First-principles data

orthorhombic Zn₂BeO₃ (zinc beryllium oxide) [Imm2, #44], (110) slab, terminated by a half-occupied layer of O, with Zn beneath
functional: DFT-r2SCAN
azimuthally averaged tensile surface stress: 1.3 N/m

ZrGa2 [Cmmm], (110) surface, ending in half a plane of Ga over Ga and Zr
functional: DFT-r2SCAN
azimuthally averaged tensile surface stress: 2.8 N/m

rhombohedral Ni₃AuSi₆ (nickel gold silicide) [R-3m, #166], (01-12) slab, Si-terminated, with Si and NiSi beneath
functional: DFT-r2SCAN
azimuthally averaged tensile surface stress: -0.5 N/m

μ-Mo₆Fe₇, (01-12) slab, Mo₂Fe₂-terminated, with Fe, Mo, Fe, Mo, Fe, Mo₂Fe₂ and MoFe₂ beneath
functional: DFT-r2SCAN
azimuthally averaged tensile surface stress: 1.5 N/m

monoclinic Tm₂Mo₂C₃ (thulium molybdenum carbide) [C2/m, #12], (100) slab, terminated by a half-occupied layer of C, with Tm beneath
functional: DFT-r2SCAN
azimuthally averaged tensile surface stress: 0.2 N/m

Ti6Sn2O [P-3m1], (0001) surface, ending in half a plane of O over Sn
functional: DFT-r2SCAN
azimuthally averaged tensile surface stress: 0.6 N/m

tetragonal BiInTaO₆ (bismuth indium tantalum oxide) [P4₂nm, #102], (100) slab, O-terminated, with 2 O beneath
functional: DFT-r2SCAN
azimuthally averaged tensile surface stress: 1.3 N/m

rhombohedral HgGa₄Sb₄Te [R3m, #160], (11-20) slab, HgGa₄Sb₄Te-terminated, with HgGa₄Sb₄Te beneath
functional: r²SCAN+rVV10
azimuthally averaged tensile surface stress: 0.6 N/m

Ge3SeS2 [P21/m], (001) surface, ending in S over Ge
functional: r²SCAN+rVV10
azimuthally averaged tensile surface stress: 0.4 N/m

tetragonal Nb-Rh-Pt compound Nb₂RhPt [I4/mmm, #139], (101) slab, terminated by a half-occupied layer of Rh, with Nb beneath
functional: DFT-r2SCAN
azimuthally averaged tensile surface stress: 1.5 N/m

orthorhombic GST124 (GeSb₂Te₄) [Pbam, #55], (100) slab, Sb-terminated, with Te and Te beneath
functional: r²SCAN+rVV10
azimuthally averaged tensile surface stress: 0.2 N/m

hexagonal Dy-Tl compound Dy₅Tl₃ [P6₃/mcm, #193], (0001) slab, terminated by a half-occupied layer of Dy, with Dy₃Tl₃ beneath
functional: DFT-r2SCAN
azimuthally averaged tensile surface stress: 0.2 N/m

tetragonal Mn-Al compound Mn₃Al₅ [I4/mmm, #139], (101) slab, terminated by a half-occupied layer of Al, with Al and Mn beneath
functional: DFT-r2SCAN
azimuthally averaged tensile surface stress: 1.6 N/m

triclinic Bi₄MgO₈ (bismuth magnesium oxide) [P-1, #2], (001) slab, terminated by a half-occupied layer of Bi, with Bi and O beneath
functional: DFT-r2SCAN
azimuthally averaged tensile surface stress: 0.5 N/m

tetragonal Sr₃W₂N₆ (strontium tungsten nitride) [I4/mmm, #139], (101) slab, WN-terminated, with N beneath
functional: DFT-r2SCAN
azimuthally averaged tensile surface stress: 3.4 N/m

orthorhombic lead hexafluorozirconate (PbZrF₆) [Cmme, #67], (110) slab, terminated by 2 F, with F beneath
functional: DFT-r2SCAN
azimuthally averaged tensile surface stress: 1.1 N/m

tetragonal Ta-W-Mn compound Ta₄WMn [P4/mmm, #123], (001) slab, terminated by a half-occupied layer of Mn, with Ta beneath
functional: DFT-r2SCAN
azimuthally averaged tensile surface stress: 0.5 N/m

orthorhombic ordered W₀.₅Mo₀.₅ [Cmmm, #65], (010) slab, WMo-terminated, with WMo beneath
functional: DFT-r2SCAN
azimuthally averaged tensile surface stress: 3.8 N/m

trigonal SrLaZn₂Si₂ (strontium lanthanum zinc silicide) [P-3m1, #164], (10-10) slab, terminated by a half-occupied layer of SrLa, with ZnSi beneath
functional: DFT-r2SCAN
azimuthally averaged tensile surface stress: 0.5 N/m

WMo3 [Cmcm], (001) surface, ending in WMo3 over WMo3
functional: DFT-r2SCAN
azimuthally averaged tensile surface stress: 3.2 N/m

monoclinic Y₆Bi₂SbTe₃ [C2/m, #12], (100) slab, Y₂BiTe-terminated, with Y₂SbTe beneath
functional: r²SCAN+rVV10
azimuthally averaged tensile surface stress: 1.5 N/m

monoclinic Cu₂MgSiSe₂S₂ [C2, #5], (100) slab, terminated by a half-occupied layer of Cu, with SeS beneath
functional: DFT-r2SCAN
azimuthally averaged tensile surface stress: 0.0 N/m

infinite-layer SrCuO₂, (101) slab, terminated by a half-occupied layer of O, with SrCuO beneath
functional: DFT-r2SCAN
azimuthally averaged tensile surface stress: 0.3 N/m

trigonal CaZrRuO₆ (calcium zirconium ruthenium oxide) [P-31c, #163], (10-12) slab, O-terminated, with O and O beneath
functional: DFT-r2SCAN
azimuthally averaged tensile surface stress: 0.0 N/m